Calculated properties

bare Ir(111) surface, surface Ir atom (bonded to 9 Ir, and to N and Ta of the adsorbate; 0.2 Å above the adsorbate-free surface's top heavy atom) beside intact adsorbed Ta(NMe2)5, 0.98 nm⁻² coverage / r²SCAN on r²SCAN+rVV10 geometries (remark: partly dissociated, with a bond stretched by over 18%) / Ir Bader charge (ground state) -0.01 e / Ir Bader charge (core-hole state, incl. hole charge) -0.15 e